Q: What does DFT-PBEsol give for wurtzite-type AlN with magnesium substituted on 8.33% and hafnium on 8.33% of the cation sites ((0001) film at -2% biaxial strain, one quasi-random Al40Mg4Hf4N48 cell) (remark: not checked against measurements)?
A: The static dielectric constant in the c-plane, strain-clamped is 8.63 and the static k value along c at fixed strain is 10.92.

Task: estimate the DFT-PBEsol result for wurtzite ZnO alloyed with Ca at 33.3% of the cation sites (stress-free, one quasi-random Zn32Ca16O48 cell) (remark: not checked against measurements).
Answer: static dielectric constant in the c-plane, strain-clamped 8.93 and static k value along c at fixed strain 11.45

Q: What does DFT (LDA) give for wurtzite Al0.75Sc0.25N with Ca on 4.17% of the cation sites and Si on 4.17% of the cation sites (stress-free, one quasi-random Al32Sc12Si2Ca2N48 cell)?
A: The static dielectric constant in the c-plane, strain-clamped is 9.71 and the static k value along c at fixed strain is 13.03.

Task: estimate the DFT-r2SCAN result for wurtzite-type GaN with calcium substituted on 16.7% and hafnium on 16.7% of the cation sites (stress-free, one quasi-random Ga32Ca8Hf8N48 cell) (remark: not checked against measurements).
Answer: static dielectric constant in the c-plane, strain-clamped 11.08 and static k value along c at fixed strain 13.72

Task: estimate the DFT-HSE06 result for wurtzite GaN with Zn on 4.17% of the cation sites and Ge on 4.17% of the cation sites (stress-free, one quasi-random Ga44Zn2Ge2N48 cell) (remark: not checked against measurements).
Answer: static dielectric constant in the c-plane, strain-clamped 9.36 and static k value along c at fixed strain 10.38

Task: estimate the DFT-PBEsol result for wurtzite AlN alloyed with In at 16.7% of the cation sites ((0001) film at -1% biaxial strain, one quasi-random Al40In8N48 cell) (remark: not checked against measurements).
Answer: static dielectric constant in the c-plane, strain-clamped 8.77 and static k value along c at fixed strain 10.22

Q: What does DFT-PBEsol give for wurtzite AlN alloyed with La at 33.3% of the cation sites ((0001) film at +3% biaxial strain, one quasi-random Al32La16N48 cell) (remark: not checked against measurements)?
A: The static dielectric constant in the c-plane, strain-clamped is 17.59 and the static k value along c at fixed strain is 19.93.

Q: What does DFT-r2SCAN give for wurtzite GaN alloyed with Sc at 12.5% of the cation sites (stress-free, one quasi-random Ga42Sc6N48 cell) (remark: not checked against measurements)?
A: The static dielectric constant in the c-plane, strain-clamped is 10.05 and the static k value along c at fixed strain is 11.47.